compound; system; functional; remark; E − E_polar [meV per 10-atom cell]
monolayer CuGaP₂S₆ with a CuInP₂S₆-type structure; row-alternating antipolar phase, in-plane cell taken from the polar form; r2SCAN+rVV10; not checked against measurements; -47.8
monolayer AgAlP₂S₆ with a CuInP₂S₆-type structure; PE phase, fully optimized cell; r2SCAN+rVV10; "not checked against measurements; it has no polar well"; -0.01